First-principles data

According to r²SCAN+U, CuZnAsO4 (space group Pnma) has a bulk modulus of 124 GPa.

According to r²SCAN+rVV10, HfZrO4 (space group P-4m2) has a largest acousto-optic figure of merit for longitudinal sound of 1.31 10⁻¹⁵ s³/kg, a largest Brillouin figure n⁷p²/ρv of 84.0 10⁻⁹ m² s/kg, a change of the mean refractive index with pressure of 1.16 10⁻³ per GPa and a largest stress-optic coefficient of 4.41 per TPa.

At the r²SCAN, averaged at 300 K, over all directions level, ZnIn2SiN4 (space group Pc) shows a mean hole mass of 1.22 mₑ.

According to a fit to the RPA's screening (on r²SCAN's bands), CdPrRbS3 (space group P63mc, No. 186) has an inverse range of the screening of 1.20 Å⁻¹.

According to r²SCAN+rVV10, a (2-1-12)-oriented surface of AlCsFeH6 (space group P312, No. 149) (non-spin-polarized) (remark: perhaps lowered by a distortion) has a surface energy of 0.50 J/m2.

According to r²SCAN, AlN8Si2Ti4 (space group R3m, No. 160) has a calculated band gap of 0.00 eV.

According to r²SCAN, H7Mg6Pt5 (space group C2/m, No. 12) has a formation energy of -0.55 eV/atom.

According to HSE06, of the electrons alone, at long wavelengths, AlLaN2 (space group P3121, No. 152) has a birefringence of 0.059 and a refractive index of 2.409.

According to r²SCAN, Cr3O8 (space group Cmmm, No. 65) has a density of 3.88 g/cm³, an energy above competing phases of 270 meV/atom, a cohesive energy of 4.57 eV/atom and a states at Fermi level of 0.24 per eV per atom.

At the r²SCAN level, C2N2Ta3Ti (space group R-3m, No. 166) shows a resistivity at 300 K of a square wire 8 nm wide in r2SCAN of 44.9 μΩ cm.

According to r²SCAN+rVV10, PbMo3Te3 (space group Imma) has a density of 7.54 g/cm³, an energy above competing phases of 97 meV/atom and a cohesive energy of 4.28 eV/atom.

According to r²SCAN, O12SmTa3Y2 (space group C2/c, No. 15) has a bulk modulus of 161 GPa.